Computed values

InGaAs2 in P3m1 was studied in WC, where its mean atomic volume equals 26.0 Å³ per atom. TaNb<sub>2</sub>C<sub>3</sub> in Cm was studied in PBEsol, where its mean atomic volume equals 11.3 Å³ per atom. Sr3HfZr2O9 in P4/mmm was studied in CHGNet 0.3.0 (machine-learned potential), where its mean atomic volume equals 14.6 Å³ per atom. HfW<sub>2</sub>TiO<sub>8</sub> in Pmmm (ε<sub>biax</sub> = -2.4% in the (010) plane) was studied in r²SCAN, where its mean atomic volume equals 11.0 Å³ per atom.